When FeLuNS (P4/mmm) is calculated with r2SCAN (remark: not the ground state; doubtful: the run may have ended in a false, metastable or unconverged electronic or spin state), the N(E) within ~0.2 eV of EF is 0.668 states/eV per atom, the mean Fermi speed is 2.445 10⁵ m/s and the spin polarization ratio near the Fermi energy is -86.05 %.
When TaRhAu (I4mm) is calculated with r2SCAN, the N(E) within ~0.2 eV of EF is 0.535 states/eV per atom and the mean Fermi speed is 3.887 10⁵ m/s.
We ran r2SCAN+SOC on YSiGe (P6_3/mmc) (remark: doubtful) and found that its N(E) within ~0.2 eV of EF is 0.478 states/eV per atom.
When Ni7Ge (P-6m2) (+3.6% biaxial (0001) strain at constant perpendicular cell length) is calculated with HISS, the N(E) within ~0.2 eV of EF is 0.212 states/eV per atom, the spin polarization ratio near the Fermi energy is -11.64 %, the max. atomic spin moment ms is 0.996 μ_B, the strain energy is -43.11 meV/atom and the mean biaxial stress (tension positive) is 6.157 GPa.
When CoTa4Ti5 (P4/mmm) is calculated with PBEsol, the N(E) within ~0.2 eV of EF is 1.511 states/eV per atom.
When YGe2 (I41/amd) (+1% biaxial strain in the (001) plane) is calculated with BLYP, the N(E) within ~0.2 eV of EF is 0.343 states/eV per atom.
We ran HSE06 on Cd3Ru2Y (P6/mmm) (at 20 GPa) and found that its N(E) within ~0.2 eV of EF is 0.673 states/eV per atom.
We ran vdW-DF-cx on Pt3Se4 (R-3m) and found that its N(E) within ~0.2 eV of EF is 0.345 states/eV per atom.
We ran LDA on Ta4IrZn3 (Pmmm) (on the lattice of Hf4IrZn3) and found that its N(E) within ~0.2 eV of EF is 1.022 states/eV per atom.
When PtCoY2 (P4/mmm) is calculated with LDA (VWN), the N(E) within ~0.2 eV of EF is 0.648 states/eV per atom, the mean Fermi speed is 4.504 10⁵ m/s, the spin polarization ratio near the Fermi energy is -11.37 % and the max. atomic spin moment ms is 0.617 μ_B.
We ran LDA on NiPdPt2Sc4 (R-3m) and found that its N(E) within ~0.2 eV of EF is 0.679 states/eV per atom.
We ran HSE06 on Rh3W (I4/mmm) and found that its N(E) within ~0.2 eV of EF is 0.435 states/eV per atom, its Hill shear modulus is 172.2 GPa, its Hill-averaged Young's modulus is 438.9 GPa, its ΔE (vs. P63/mmc phase) is 30.15 meV/atom, its Poisson's ratio (Voigt–Reuss–Hill average) is 0.275 and its isotropic aggregate VP is 6.134 km/s.
When Nb4TiC4 (I4/m) (uniaxially strained by +2% along [110], zero transverse strain) is calculated with HLE17, the N(E) within ~0.2 eV of EF is 0.482 states/eV per atom.
When CrZr6As2 (P-62m) (at 15 GPa) is calculated with PBEsol, the N(E) within ~0.2 eV of EF is 0.687 states/eV per atom.
When Pt2B (P6_3/mmc) is calculated with SCAN, the N(E) within ~0.2 eV of EF is 0.547 states/eV per atom.
We ran HSE12s on W5Ta (C2/m) and found that its N(E) within ~0.2 eV of EF is 0.268 states/eV per atom.
When AuSbSe (C2/m) (at 2 GPa) is calculated with BEEF-vdW, the N(E) within ~0.2 eV of EF is 0.235 states/eV per atom.
We ran r2SCAN on Pd8Rh (I4/mmm) and found that its N(E) within ~0.2 eV of EF is 2.095 states/eV per atom.
We ran r2SCAN on CaAuGa3 (I4mm) and found that its N(E) within ~0.2 eV of EF is 0.325 states/eV per atom, its Hill shear modulus is 27.54 GPa, its Hill-averaged Young's modulus is 73.31 GPa, its second-order elastic constant C11 is 110.5 GPa, its second-order elastic constant C12 is 27.66 GPa and its second-order elastic constant C13 is 69.83 GPa.
We ran HSE06 on Ir2GeB2 (I4/mmm) and found that its N(E) within ~0.2 eV of EF is 0.260 states/eV per atom.
When Ga5PAs4 (R-3m) is calculated with r2SCAN+D3(BJ) (remark: doubtful), the N(E) within ~0.2 eV of EF is 0.511 states/eV per atom.
When Pd4Cu2InGa (I4/mmm) is calculated with HSE06, the N(E) within ~0.2 eV of EF is 0.196 states/eV per atom.
We ran HSE06 on Ru2AgCu3 (Amm2) (+3% uniaxial strain along [001]) and found that its N(E) within ~0.2 eV of EF is 0.601 states/eV per atom, its strain energy is 4.861 meV/atom and its uniaxial stress (tension positive) is 3.676 GPa.
When NbNi (Pmma) (+1.2% uniaxial strain along [001]) is calculated with r2SCAN, the N(E) within ~0.2 eV of EF is 1.045 states/eV per atom, the mean Fermi speed is 3.073 10⁵ m/s, the strain energy is 0.875 meV/atom and the uniaxial stress (tension positive) is 2.109 GPa.